Calculated properties

When Sc2PdGa3 (P3m1) is calculated with r2SCAN, the lowest optical-branch frequency at the BZ center (negative for an imaginary mode) is 106.7 cm^-1.
When Sr3In2O6 (I4/mmm) is calculated with PBEsol, the lowest optical-branch frequency at the BZ center (negative for an imaginary mode) is -72.28 cm^-1, the relative permittivity ε_r (electronic contribution, averaged over directions) is 4.390 and the n_∞ (orientational average) is 2.095.
When hexagonal Al2In3Hf3 (P-62m) is calculated with HSE06, the lowest optical-branch frequency at the BZ center (negative for an imaginary mode) is 77.01 cm^-1.
When hexagonal Sc2CSb (P63/mmc) (on the lattice of Ti2CSb) is calculated with HSE06, the lowest optical-branch frequency at the BZ center (negative for an imaginary mode) is 92.18 cm^-1.
We ran MACE-MPA-0 (machine-learned potential) on ScMo5 (C2/m) (at 12 GPa) and found that its lowest optical-branch frequency at the BZ center (negative for an imaginary mode) is 146.8 cm^-1.
When tetragonal GaScLi2Se4 (I-4) is calculated with AM05, the lowest optical-branch frequency at the BZ center (negative for an imaginary mode) is 62.29 cm^-1.
We ran rVV10 on trigonal Mo3HfS6Te2 (P3m1) and found that its lowest optical-branch frequency at the BZ center (negative for an imaginary mode) is 13.50 cm^-1.
We ran PBEsol on orthorhombic NbInO4 (Pnc2) and found that its lowest optical-branch frequency at the BZ center (negative for an imaginary mode) is 122.7 cm^-1, its κ_l,avg (300 K) is 7.428 W m-1 K-1 and its isotopically pure lattice thermal conductivity κ_pure at 300 K, averaged over x, y and z is 7.431 W m-1 K-1.
We ran MACE-MPA-0 (machine-learned potential) on orthorhombic CuRhTa4 (Cmmm) and found that its lowest optical-branch frequency at the BZ center (negative for an imaginary mode) is -58.88 cm^-1.
We ran r2SCAN on monoclinic NbScO4 (C2/m) and found that its lowest optical-branch frequency at the BZ center (negative for an imaginary mode) is 83.61 cm^-1, its κ_l,avg (300 K) is 9.320 W m-1 K-1 and its isotopically pure lattice thermal conductivity κ_pure at 300 K, averaged over x, y and z is 9.324 W m-1 K-1.
When hexagonal MoP (P-6m2) (+2.4% uniaxial strain along [1-100]) is calculated with rVV10, the lowest optical-branch frequency at the BZ center (negative for an imaginary mode) is 371.2 cm^-1.
We ran PET-OMat-S (machine-learned potential) on SrCu4Sb2 (R-3m) (on the lattice of SrCu4As2) and found that its lowest optical-branch frequency at the BZ center (negative for an imaginary mode) is 56.74 cm^-1.
When tetragonal HgNaCsTe2 (I-4m2) is calculated with vdW-DF-C09, the lowest optical-branch frequency at the BZ center (negative for an imaginary mode) is 47.91 cm^-1.
We ran r2SCAN on monoclinic Al3ScMg2O8 (Cm) and found that its lowest optical-branch frequency at the BZ center (negative for an imaginary mode) is 65.14 cm^-1, its relative permittivity ε_r (electronic contribution, averaged over directions) is 3.406 and its n_∞ (orientational average) is 1.845.
When rhombohedral Ga2In2S3Se (R3m) (+2% biaxial strain in the (0001) plane) is calculated with rVV10, the lowest optical-branch frequency at the BZ center (negative for an imaginary mode) is 21.03 cm^-1.
When tetragonal ordered In0.5Al0.5Sb (P-4m2) (+1.6% biaxial strain in the (001) plane, other dimensions held) is calculated with r2SCAN, the lowest optical-branch frequency at the BZ center (negative for an imaginary mode) is 41.58 cm^-1.
We ran PBEsol on tetragonal Al3PdSr (I4mm) (+3.38% shear strain between [001] and [110]) and found that its lowest optical-branch frequency at the BZ center (negative for an imaginary mode) is 101.8 cm^-1.
When tetragonal Zn2Pd2La4BC (I4/mmm) (+1.2% uniaxial strain along [100]) is calculated with PBEsol, the lowest optical-branch frequency at the BZ center (negative for an imaginary mode) is -28.20 cm^-1.
When B11 TiAu (P4/nmm) (+2.4% uniaxial strain along [001], other dimensions held) is calculated with HSE06, the lowest optical-branch frequency at the BZ center (negative for an imaginary mode) is 98.39 cm^-1.
When hexagonal Sc2SbBi (P63/mmc) (+1% biaxial strain in the (0001) plane) is calculated with r2SCAN, the lowest optical-branch frequency at the BZ center (negative for an imaginary mode) is 57.07 cm^-1.
We ran PBEsol on Ag2H6P2IBr (Pm) and found that its lowest optical-branch frequency at the BZ center (negative for an imaginary mode) is 23.03 cm^-1, its relative permittivity ε_r (electronic contribution, averaged over directions) is 4.509 and its n_∞ (orientational average) is 2.123.
When rhombohedral Mo2VHf2 (R-3m) (+3.6% uniaxial strain along [11-20]) is calculated with PBEsol, the lowest optical-branch frequency at the BZ center (negative for an imaginary mode) is 122.1 cm^-1.
We ran PET-MAD-S 1.6 (machine-learned potential) on Ru2Al3 (I4/mmm) (+2.25% shear strain between [100] and [001]) and found that its lowest optical-branch frequency at the BZ center (negative for an imaginary mode) is 148.6 cm^-1.
We ran HSE06+D3 on monoclinic CdPbBr2I2 (C2/m) and found that its lowest optical-branch frequency at the BZ center (negative for an imaginary mode) is 33.51 cm^-1.